Q: What does PBEsol+D3(BJ) give for AgORb [P4/nmm]?
A: The CBM effective mass is 0.64 mₑ.

Q: What does PBEsol give for O6Sr2TaTi [P4/mmm]?
A: The theoretical band gap is 0.0 eV.

Q: What does PBE+D3(BJ) give for GaInSe2 [R3m] (+3% biaxial strain in the (0001) plane)?
A: The elastic strain energy is 11.76 meV per atom and the avg. in-plane stress (+ = tension) is 2.279 GPa.

Task: estimate the PBEsol result for Li2FeP2Te6 [P312] (remark: doubtful).
Answer: electronic DOS in a window of about ±0.4 eV centered on the Fermi energy 0.310 states/eV per atom

Q: What does r2SCAN+rVV10 give for ScBiSe2Te [R3m]?
A: The average volume per atom is 28 Å³ per atom.

Q: What does PBEsol give for Co2RuSi6 [Immm] (at 10 GPa)?
A: The theoretical band gap is 0.0 eV.

Q: What does EAM (force field) give for TaW [Cmme] (remark: without LO-TO splitting)?
A: The highest phonon wavenumber at q = 0 (without LO–TO splitting) is 208 1/cm.

Q: What does PBEsol give for NbSiC2 [P63mc]?
A: The heat of formation is 0.1 eV atom⁻¹.

Q: What does revPBE give for O7Pb3Zr2 [I4/mmm] (at 6 GPa)?
A: The theoretical minimum direct energy gap is 2.161 eV.

Q: What does WC give for O6Pb2SnZr [R3m] (-2.25% uniaxial strain along [0001])?
A: The theoretical minimum direct energy gap is 2.756 eV.

Task: estimate the PET-OMat-S (machine-learned potential) result for GeNiPtSi [Pm] (+1.5% biaxial strain in the (001) plane).
Answer: elastic strain energy 4.268 meV per atom and avg. in-plane stress (+ = tension) 3.050 GPa

Q: What does PBE+D3(BJ) give for In4Se3S [P3m1]?
A: The elastic constant C13 is 11.86 GPa, the elastic constant C33 is 37.64 GPa and the elastic constant C44 is 7.52 GPa.